Simulation summary

We ran PBE on TbNiGa₂ in Cmmm and found that its shear modulus is 51.1 GPa and its elastic modulus is 130 GPa.